Computed values

## 3R-CaGe2 (R-3m)
GGA-PBEsol results
bulk modulus: 55 GPa

## SrSi2 (P-3m1, #164)
WC results
bulk modulus: 58 GPa
experiment: SrSi2 (SrSi2 type, P4332): bulk modulus 50.3 GPa

## InI (Cmcm), at 2 GPa
PET-OMAD-S (machine-learned potential) results
bulk modulus: 31 GPa

## AlGa2As2Sb (I-4m2, #119)
GGA-PBEsol results
bulk modulus: 63 GPa

## Ca3NSb (Pm-3m)
GGA-PBEsol results
bulk modulus: 62 GPa

## AuAg2In (P-6m2)
PET-OMat-S (machine-learned potential) results
bulk modulus: 74 GPa

## IrAsSe (P213, #198)
GGA-PBEsol results
bulk modulus: 175 GPa

## layered α-AlLiO2, (11-20) plane strained biaxially by +1.6%
GGA-PBEsol results
bulk modulus: 132 GPa

## Hf2MoTiN4 (I4/mmm)
GGA-PBEsol results
bulk modulus: 300 GPa

## fcc La (Fm-3m)
GGA-PBE results
bulk modulus: 25 GPa
experiment: bulk modulus 24.8 GPa (fcc)

## SnAuPdSb (P3m1, #156)
PET-OMAD-S (machine-learned potential) results
bulk modulus: 99 GPa

## cubic SnBaO3 (Pm-3m, #221)
GGA-PBE results
bulk modulus: 138 GPa
experiment: bulk modulus 146 GPa (cubic, ceramic)

## Mo3Ti (Cmmm, #65)
PET-MAD-S 1.6 (machine-learned potential) results
bulk modulus: 168 GPa

## MgB2C2 (P-3m1, #164)
GGA-PBEsol results
bulk modulus: 232 GPa

## BNO4 (I-4, #82)
GGA-PBEsol results
bulk modulus: 121 GPa

## In2ScYN4 (R-3m, #166)
PET-OMAD-S (machine-learned potential) results
bulk modulus: 176 GPa